crystal & system & method & remark & oxygen-17 quadrupolar coupling C_Q [MHz] & EFG asymmetry parameter η \\
\hline
amorphous InGaZnO₄ cooled from the melt at 3 K/ps & O atom (bonded to 2 In, 1 Ga and 1 Zn; 3.46 Å from the defect) at an O vacancy (charge 0; the missing O was bonded to 1 Ga and 3 Zn; nearest metals Ga at 1.6 Å, Zn at 1.8 Å, Zn at 1.8 Å, Zn at 3.1 Å and Ga at 3.4 Å) & r²SCAN & such values missed their lab check; a learned potential made the glass & -2.05 & 0.46 \\